Calculated properties

compound & system & theory & remark & equilibrium charge state for any Fermi level position in the Si gap [e] \\
\hline
interstitial oxygen near the interface between HfSiO$_4$ and Si(001) & 7.1 Å into the amorphous HfSiO4 from interface 2, the lower (001) face of Si against HfSiO4, bonded to 1 Hf + 1 O at charge 0, bonded to 1 Hf + 1 Si at charge -2 & HSE06 & one site in one model; shallow levels aren't counted & -2 \\
Si dangling bond (backed by two O and one Si) with added CH3 near the interface of SiO2 on Si(110) & 1.4 Å from interface 1 on the amorphous SiO$_2$ side & r2SCAN & one site in one model; shallow levels aren't counted; a lower structure may be missing & 0.00 \\
Si$_4$O$_5$N$_2$/Si(001) interface & Si dangling bond (backed by three Si, a centre of the Pb family) with added SH near the interface, 0.9 Å on the silicon side of interface no. 1 & r2SCAN & one site in one model; shallow levels aren't counted; a lower structure may be missing & 0.00 \\